Computed values

Compound & Space group & System & Theory & Remark & Result \\
\hline
ordered Al$_{0.5}$Ga$_{0.5}$N & P-4m2 & (3+3) SL & PBEsol & - & average volume per atom 11 Å³/atom \\
Cr3Si-type V$_3$Au & - & - & WC & - & near-Fermi-level density of states (DOS, window half-width ≈ 0.4 eV) 1.409 states/eV per atom \\
Cd$_3$Hg$_3$S$_4$Se$_2$ & P1 & (1+1) SL & r2SCAN & doubtful: two programs disagree under PBEsol & average volume per atom 27 Å³/atom \\
CaBrCl & Cmmm & 1 + 1 superlattice & PBEsol & - & static dielectric constant 7 \\
Cs$_2$Cd$_2$SbBi & P4mm & - & PET-OMat-S (machine-learned potential) & - & average volume per atom 39 Å³/atom \\
Hf$_2$Ni$_3$CuGa$_2$ & P3m1 & - & r2SCAN-L & doubtful: it includes the strain energy of another functional's geometry & formation energy -0.5 eV per atom \\
CaCdO$_2$ & P4/nmm & (2+2) SL & PBEsol & - & average volume per atom 13 Å³/atom \\
PdPtTe$_2$ & P-6m2 & (4+4) SL & r2SCAN & doubtful: the k-mesh, or the interpolation on it, may be too coarse & near-Fermi-level density of states (DOS, window half-width ≈ 0.4 eV) 0.529 states/eV per atom \\
Ta$_2$CSeTe & - & nanosheet, parallel bilayer, Te-on-Ta stacking & LDA & - & near-Fermi-level density of states (DOS, window half-width ≈ 0.2 eV) 0.156 states/eV per atom; adhesion energy between the two layers 0.283 J/m² \\
Fe$_4$MnCoPt$_4$Ni$_2$ & P4mm & (1+1) SL & PBEsol & - & mass density 13.50 g/cc; avg. NN distance r$_{NN}$ 2.564 Å; lattice parameter a 2.657 Å; lattice parameter c 21.52 Å; average distance d$_{avg}$ from Co to the 12 nearest atoms 2.576 Å; average distance d$_{avg}$ from Mn to the 12 nearest atoms 2.616 Å \\
Ca$_2$La$_2$Zn$_2$Al & R-3m & (2+2) SL & r2SCAN & - & mass density 4.276 g/cc; avg. NN distance r$_{NN}$ 3.177 Å; lattice parameter a 5.199 Å; lattice parameter c 25.66 Å; average distance d$_{avg}$ from Ca to the 7 nearest atoms 3.174 Å; average distance d$_{avg}$ from La to the 7 nearest atoms 3.348 Å \\
ordered IrSn$_{0.5}$Ge$_{0.5}$ & P-6m2 & (1+1) SL & revTPSS & - & average volume per atom 18 Å³/atom \\
orthorhombic CrFePt2 & Pmm2 & - & MACE-MPA-0 (machine-learned potential) & not the ground state & formation energy -0.2 eV per atom \\
NbFeCo4 & F-43m & - & PET-OMat-S (machine-learned potential) & - & v$_L$ (polycrystal) 5.443 km s⁻¹; v$_t$ (polycrystal) 2.732 km s⁻¹; Debye temperature Θ$_D$ from the average sound velocity 395.8 K \\
Nb2Al3Pt3 & Pmmn & 2 + 2 superlattice & PBEsol & - & near-Fermi-level density of states (DOS, window half-width ≈ 0.4 eV) 0.654 states/eV per atom \\
Zr4CuZnGa2 & R-3m & - & r2SCAN & - & average volume per atom 18 Å³/atom \\